First-principles data

crystal & space group & case & functional & average volume per atom [Å³ per atom] \\
\hline
Nb1 Si2 Ti1 & No. 47 & under uniaxial strain of +3% in the [010] direction & r2SCAN & 15 \\